Q: What does r²SCAN give for Si at the bcc W Σ11 (332)[1-10] symmetric tilt boundary (one solute per 0.94 nm² of boundary area) (remark: not checked against measurements)?
A: The surface segregation energy from a substitutional site in bulk W, solute at its most stable site on either fracture surface (negative if bound) is -2.37 eV.